reaction Cu(hfac)(cod)* → Cu(cyclo[CCH2CH2CHCHCH2CH2CH])(hfac)* + H* on Al-terminated θ-CuAl2(001) precovered with 1.6 hfac per nm², 1.83 nm² cell, cod: 1,5-cyclooctadiene, hfac: hexafluoroacetylacetonate by rev-vdW-DF2 (remark: this method missed its lab check on clean surfaces' barriers; the barrier may be far too high, as the path may not begin at the reactant's lowest pose; the surface itself rearranges; the layer rearranges into a higher form than its reference, and a lower one may exist) -> ETS − E(gas-phase reactant) -0.85 eV